Computed values

| Formula | Case | Method | Remark | Result |
|---|---|---|---|---|
| amorphous oxide of In and Zn in the atomic ratio 1:3 | In atom (with a share of the trapped electrons; neighbours O at 2.03, 2.15 and 2.17 Å; nearest metal Zn at 2.50 Å; 1.77 Å from the defect) at an O vacancy with one H 3.4 Å away (charge -1; as H on metal; the missing O was bonded to 4 Zn; the metals nearest to the vacant site are In at 1.8 Å, Zn at 1.9 Å, Zn at 1.9 Å, Zn at 2.7 Å and Zn at 3.1 Å) | LAK ΔSCF on r2SCAN geometries | not checked against measurements; a learned potential made the glass; it may ionize in a larger cell; metals trap two of the electrons, and in HSE06 such forms are almost never as stable as charge +1; without the cell's charged background, about 0.2 eV higher per unit of positive charge | In 3d core-level binding energy shift relative to the In average in the defect-free film -0.36 eV |
| bilayer of a-HfO2 on top of a-InGa3Zn2O8 | In atom (bonded to 5 O at 2.05 to 2.26 Å; 2.3 Å from the defect's centre; 1.3 Å into the amorphous InGa3Zn2O8 from the interface) at an O vacancy with added 2 F (charge 0; 0.3 Å into the amorphous HfO2 from the interface) in a stack | HSE06 ΔSCF | atoms' shifts narrowly missed their lab check; one small model of the interface | In 3d core-level shift (CLS) referenced to the same atom in the defect-free cell 0.19 eV |
| amorphous oxide of In and Ga in the atomic ratio 1:2 | In atom (neighbours O at 2.01, 2.05, 2.10, 2.20, 2.23 and 2.59 Å; nearest metal In at 3.07 Å), defect-free, quenched sample 3 | r2SCAN ΔSCF | not checked against measurements; a learned potential made the glass | In 3d core-level binding energy shift relative to the In average in the defect-free film 0.06 eV |
| amorphous indium gallium zinc oxide with an atomic ratio of In:Ga:Zn = 2:3:1 | In atom (with a share of the trapped electrons; neighbours O at 2.17, 2.31 and 2.47 Å; nearest metal Ga at 2.87 Å; 1.45 Å from the defect) at an O vacancy with one H 2.0 Å away (charge -1; as H on metal; the missing O was bonded to 1 In and 2 Ga; the metals nearest to the vacant site are In at 1.5 Å, Ga at 2.0 Å, Ga at 2.6 Å, Zn at 3.3 Å and Ga at 3.4 Å) | LAK ΔSCF on r2SCAN geometries | not checked against measurements; a learned potential made the glass; it may ionize in a larger cell; metals trap two of the electrons, and in HSE06 such forms are almost never as stable as charge +1; without the cell's charged background, about 0.2 eV higher per unit of positive charge | In 3d core-level binding energy shift relative to the In average in the defect-free film -0.70 eV |
| amorphous In-Ga-Zn oxide (In:Ga:Zn = 1:3:6) | In atom (neighbours O at 2.10, 2.20, 2.25 and 2.27 Å; H at 1.78 Å; nearest metal Zn at 2.95 Å; 1.78 Å from the defect) at an O vacancy holding one H (charge -1; as H on metal; the missing O was bonded to 1 In, 1 Ga and 2 Zn; nearest metals Zn at 1.5 Å, Ga at 1.7 Å, Zn at 2.0 Å, In at 2.6 Å and Ga at 3.5 Å) | r2SCAN ΔSCF | not checked against measurements; a learned potential made the glass; metals trap two of the electrons, and in HSE06 such forms are almost never as stable as charge +1; without the cell's charged background, about 0.2 eV higher per unit of positive charge | In 3d core-level binding energy shift relative to the In average in the defect-free film -0.16 eV |
| amorphous InGaZnO4 | In atom (neighbours O at 2.10, 2.20, 2.23, 2.24 and 2.41 Å; H at 1.80 Å; nearest metal Zn at 3.09 Å; 1.8 Å from the defect) at an O vacancy with one H 3.4 Å away (charge -1; as H on metal; the missing O was bonded to 3 In and 1 Ga; the metals nearest to the vacant site are Ga at 1.5 Å, Zn at 1.9 Å, Ga at 2.2 Å, Zn at 3.2 Å and Ga at 3.3 Å) | LAK ΔSCF on r2SCAN geometries | not checked against measurements; a learned potential made the glass; metals trap two of the electrons, and in HSE06 such forms are almost never as stable as charge +1; without the cell's charged background, about 0.2 eV higher per unit of positive charge | In 3d core-level binding energy shift relative to the In average in the defect-free film -0.28 eV |
| amorphous indium gallium zinc oxide with an atomic ratio of In:Ga:Zn = 3:2:1 | In atom (with a share of the trapped electrons; neighbours O at 2.11, 2.17, 2.20 and 2.31 Å; nearest metal Ga at 2.64 Å; 1.86 Å from the defect) at an O vacancy with one H 2.9 Å away (charge -1; as H on metal; the missing O was bonded to 1 In, 1 Ga and 2 Zn; the metals nearest to the vacant site are Ga at 1.7 Å, In at 1.9 Å, Zn at 2.2 Å, Zn at 2.3 Å and In at 3.6 Å) | LAK ΔSCF on r2SCAN geometries | not checked against measurements; a learned potential made the glass; it may ionize in a larger cell; metals trap two of the electrons, and in HSE06 such forms are almost never as stable as charge +1; without the cell's charged background, about 0.2 eV higher per unit of positive charge | In 3d core-level binding energy shift relative to the In average in the defect-free film -0.02 eV |
| amorphous indium gallium zinc oxide with an atomic ratio of In:Ga:Zn = 5:1:3 | In atom (with a share of the trapped electrons; neighbours O at 2.16, 2.33, 2.41 and 2.51 Å; nearest metal In at 2.86 Å; 2.0 Å from the defect) at an O vacancy holding one H (charge -1; as H on metal; the missing O was bonded to 3 In and 1 Zn; nearest metals In at 2.0 Å, In at 2.0 Å, Zn at 2.3 Å, In at 2.5 Å and In at 3.7 Å) | LAK ΔSCF on r2SCAN geometries | not checked against measurements; a learned potential made the glass; it may ionize in a larger cell; metals trap two of the electrons, and in HSE06 such forms are almost never as stable as charge +1; without the cell's charged background, about 0.2 eV higher per unit of positive charge | In 3d core-level binding energy shift relative to the In average in the defect-free film -0.35 eV |
| amorphous Al2O3 on bixbyite In2O3(001) | In atom (bonded to 5 O at 2.14 to 2.33 Å and 1 In at 2.88 Å; 3.9 Å from the defect's centre; 1.3 Å into the bixbyite In2O3 from the interface) at an O vacancy with 2 N in place of 2 O beside it (charge +4; 0.9 Å into the amorphous Al2O3 from the interface) in a stack | HSE06 ΔSCF | atoms' shifts narrowly missed their lab check; one small model of the interface; includes a wider rearrangement of the stack; atoms move off their sites | In 3d core-level shift (CLS) referenced to the same atom in the defect-free cell 1.29 eV |
| amorphous indium gallium zinc oxide with an atomic ratio of In:Ga:Zn = 1:4:1 | In atom (with a share of the trapped electrons; neighbours O at 2.25, 2.30, 2.35 and 2.44 Å; nearest metal Zn at 3.21 Å; 2.29 Å from the defect) at an O vacancy (charge 0; the missing O was bonded to 1 In, 1 Ga and 1 Zn; nearest metals In at 2.3 Å, Zn at 2.3 Å, Ga at 2.6 Å, Ga at 2.6 Å and Zn at 3.2 Å) | LAK ΔSCF on r2SCAN geometries | not checked against measurements; a learned potential made the glass; it may ionize in a larger cell; includes a lasting rearrangement of the glass | In 3d core-level binding energy shift relative to the In average in the defect-free film -1.15 eV |
| amorphous In-Zn oxide (In:Zn = 2:1) | In atom (with a share of the trapped electrons; neighbours O at 2.12, 2.15, 2.18 and 2.22 Å; nearest metal In at 2.78 Å; 1.96 Å from the defect) at an O vacancy (charge 0; the missing O was bonded to 3 In; nearest metals In at 1.9 Å, In at 2.0 Å, In at 2.5 Å, Zn at 3.0 Å and Zn at 3.1 Å) | r2SCAN ΔSCF | not checked against measurements; a learned potential made the glass | In 3d core-level binding energy shift relative to the In average in the defect-free film -0.52 eV |
| amorphous In-Ga oxide (In:Ga = 1:1) | In atom (with a share of the trapped electrons; neighbours O at 2.10, 2.13, 2.15 and 2.18 Å; nearest metal In at 2.93 Å; 1.54 Å from the defect) at an O vacancy with one H 3.7 Å away (charge -1; as H on metal; the missing O was bonded to 1 In and 2 Ga; the metals nearest to the vacant site are In at 1.5 Å, In at 2.0 Å, In at 2.4 Å, In at 3.3 Å and Ga at 3.3 Å) | LAK ΔSCF on r2SCAN geometries | not checked against measurements; a learned potential made the glass; it may ionize in a larger cell; metals trap two of the electrons, and in HSE06 such forms are almost never as stable as charge +1; without the cell's charged background, about 0.2 eV higher per unit of positive charge | In 3d core-level binding energy shift relative to the In average in the defect-free film -0.47 eV |
| amorphous indium gallium zinc oxide with an atomic ratio of In:Ga:Zn = 5:1:6 | In atom (neighbours O at 1.99, 2.03, 2.07 and 2.16 Å; nearest metal Zn at 3.16 Å; 2.38 Å from the defect) at an O vacancy (charge +2; the missing O was bonded to 3 In and 1 Ga; nearest metals In at 2.4 Å, In at 2.5 Å, Ga at 2.6 Å, In at 2.8 Å and Zn at 3.4 Å) | r2SCAN ΔSCF | not checked against measurements; a learned potential made the glass; without the cell's charged background, about 0.2 eV higher per unit of positive charge | In 3d core-level binding energy shift relative to the In average in the defect-free film 0.11 eV |
| amorphous oxide of In and Ga in the atomic ratio 3:1 | In atom (with a share of the trapped electrons; neighbours O at 2.08, 2.08 and 2.31 Å; nearest metal In at 2.66 Å; 3.72 Å from the defect) at interstitial H (charge -1; as a hydroxyl; nearest metals In at 2.5 Å, In at 2.5 Å, In at 2.8 Å, In at 3.0 Å and In at 3.3 Å) | LAK ΔSCF on r2SCAN geometries | not checked against measurements; a learned potential made the glass; it may ionize in a larger cell; metals trap two of the electrons, and in HSE06 such forms are almost never as stable as charge +1; includes a lasting rearrangement of the glass; without the cell's charged background, about 0.2 eV higher per unit of positive charge | In 3d core-level binding energy shift relative to the In average in the defect-free film -0.35 eV |
| amorphous SiO2 on amorphous InGaZnO4 (model 2) | In atom (bonded to 5 O at 2.05 to 2.21 Å; 1.8 Å from the defect's centre; 1.4 Å into the amorphous InGaZnO4 from the interface) at a Ga vacancy with added H (charge -2; 1.1 Å into the amorphous InGaZnO4 from the interface) in a stack | HSE06 ΔSCF | atoms' shifts narrowly missed their lab check; one small model of the interface; includes a wider rearrangement of the stack; atoms move off their sites | In 3d core-electron binding energy shift (ΔCEBE), zeroed at the interior average of the amorphous InGaZnO4 film without the defect -0.39 eV |
| amorphous indium gallium zinc oxide with an atomic ratio of In:Ga:Zn = 1:2:1 | In atom (neighbours O at 2.04, 2.12, 2.15, 2.17 and 2.19 Å; nearest metal Ga at 3.06 Å), defect-free, quenched sample 8 | HSE06 ΔSCF on r2SCAN geometries | not checked against measurements; a learned potential made the glass | In 3d core-level binding energy shift relative to the In average in the defect-free film 0.41 eV |